{"compound": "surface step Ru(CH3)Cl3* + H* → RuCl3* + CH4* on the (0001) face of ruthenium", "method": "optB88-vdW//rev-vdW-DF2", "remark": "the same calculation in rev-vdW-DF2 missed its lab check; the saddle is only one stage's, and another may be higher; DFT didn't follow the whole path", "activation barrier with respect to the separately adsorbed reactants [eV]": 0.59}
{"compound": "surface step CH2C(C)CH2* + O* → CH2C(C)CH* + OH* on the (111) face of molybdenum", "method": "optB88-vdW//rev-vdW-DF2", "remark": "the same calculation in rev-vdW-DF2 missed its lab check", "activation barrier with respect to the separately adsorbed reactants [eV]": 0.94}
{"compound": "elementary step hfac* + N2H4* → H(hfac)* + NH2NH* over Rh(211)", "system": "Hhfac: hexafluoroacetylacetone (enol), hfac: hexafluoroacetylacetonate", "method": "RPBE//rev-vdW-DF2", "remark": "a lower minimum lies just before the saddle", "activation barrier with respect to the separately adsorbed reactants [eV]": 0.14}
{"compound": "surface step CHCHCCHO* + O* → CHCHCCO* + OH* on the (111) face of iridium", "method": "r2SCAN+rVV10//rev-vdW-DF2", "remark": "the same calculation in rev-vdW-DF2 missed its lab check", "activation barrier with respect to the separately adsorbed reactants [eV]": 2.06}